[hybrid DFT (HSE06)] rhombohedral GdCuSTe [R-3m, No. 166], under uniaxial strain of +0.5% in the [0001] direction: net magnetization = 1.75 μB per atom
[WC] cubic Co3AgAl4 [Im-3m, No. 229]: net magnetization = 0.14 μB per atom
[DFT-PBEsol] cubic USn [Pm-3m, No. 221]: net magnetization = 1.59 μB per atom
[DFT-PBEsol] tetragonal MnPd9Au2 [P4/mmm, No. 123]: net magnetization = 0.44 μB per atom
[PBEsol+SOC] Ta2FeCu [P4/mmm]: net magnetization = 0.25 μB per atom
[hybrid DFT (HSE06)] tetragonal CrPt12Zn3 [P4/mmm, No. 123]: net magnetization = 0.16 μB per atom
[DFT (r2SCAN)] Ti3CrTe6 [R-3]: net magnetization = 0.60 μB per atom
[DFT-PBEsol] hexagonal Gd3NiAl3Ge2 [P-62m, No. 189]: net magnetization = 2.36 μB per atom
[PBEsol+SOC] cubic ScIrCoSi [F-43m, No. 216]: net magnetization = 0.25 μB per atom
[DFT (r2SCAN)] CrAuPd6 [P4/mmm] (remark: not the ground state): net magnetization = 0.39 μB per atom
[DFT-PBEsol] tetragonal CoPt7 [I4/mmm, No. 139]: net magnetization = 0.43 μB per atom
[hybrid DFT (HSE06)] Sr3CoBi2O9 [P-3m1]: net magnetization = 0.20 μB per atom
[mBEEF] orthorhombic Zr2Fe2Ir4CoNi3Ga4 [Fmm2, No. 42]: net magnetization = 0.54 μB per atom
[optB86b-vdW] CoMn2TaO6 [P1]: net magnetization = 0.20 μB per atom
[DFT (r2SCAN)] orthorhombic Co4PdNi [Amm2, No. 38]: net magnetization = 1.39 μB per atom
[SOGGA11] Cr5NiTe8 [P2/m]: net magnetization = 1.01 μB per atom
[DFT-PBEsol] MnPdPtNi [Pmmm], on the lattice of MnCoPtNi (remark: doubtful): net magnetization = 1.06 μB per atom
[r²SCAN+D3(BJ)] VZrPtS6 [P3m1]: net magnetization = 0.12 μB per atom
[DFT-PBEsol] trigonal PbCo2F6 [P-31m, No. 162]: net magnetization = 0.67 μB per atom
[hybrid DFT (HSE06)] tetragonal Y2MnPd4As3 [P-4m2, No. 115]: net magnetization = 0.49 μB per atom
[DFT-PBEsol] μ-Nb6Co7 [R-3m, No. 166], 15 GPa: net magnetization = 0.01 μB per atom
[DFT-PBEsol] tetragonal Fe4Co3 [I4/mmm, No. 139]: net magnetization = 2.25 μB per atom
[DFT-PBEsol] monoclinic Hf2FeCo6 [C2/m, No. 12]: net magnetization = 0.86 μB per atom
[vdW-DF2] LiFeBr2I2 [C2], +1.5% biaxial strain in the (001) plane, other dimensions held: net magnetization = 0.00 μB per atom
[DFT-PBEsol] orthorhombic WCrPt2 [Cmmm, No. 65] (remark: not the ground state): net magnetization = 0.40 μB per atom
[DFT (LDA)] tetragonal barium manganese arsenide (BaMn2As2) [I4/mmm, No. 139]: net magnetization = 0.00 μB per atom
[DFT-PBEsol] tetragonal ordered Mn3Si0.5Ge0.5C [I-42m, No. 121], ε_biax = +3% in the (001) plane, all other strains zero (remark: doubtful): net magnetization = 0.18 μB per atom
[N12] tetragonal Ta2TiWCo8 [P-4m2, No. 115]: net magnetization = 0.20 μB per atom
[PBEsol+SOC] tetragonal MnFeNi4Ga2 [P4/mmm, No. 123]: net magnetization = 0.95 μB per atom
[SOGGA] orthorhombic Co2PtMn [Pmmm, No. 47] (remark: not the ground state): net magnetization = 0.83 μB per atom
[v2-sregTM] rhombohedral Ge2MnTe4 [R-3m, No. 166]: net magnetization = 0.48 μB per atom
[DFT (LDA)] tetragonal RuNi2Ga [P4/mmm, No. 123], at the lattice parameters of FeNi2Ga (remark: doubtful): net magnetization = 0.00 μB per atom